First-principles data

Crystal  System  Method  Remark  rms width of the whole ESR spectrum from In, Ga and H hyperfine coupling [mT]  Standard deviation σ of the entire In, Ga and H hyperfine pattern in ESR after removing the nucleus with the largest contribution [mT]  Spin participation ratio (as a fraction of a cell of about 170 atoms)
amorphous InGaZnO4 (a-InGaZnO4)  O vacancy (charge +1; the missing O was bonded to 1 In and 3 Zn; nearest metals Zn at 1.9 Å, Zn at 2.0 Å, In at 2.2 Å, Zn at 2.4 Å and Ga at 3.4 Å)  r2SCAN  not checked against measurements; a learned potential made the glass; it may ionize in a larger cell; this form is never the stable one in HSE06  476.1  35.2  0.052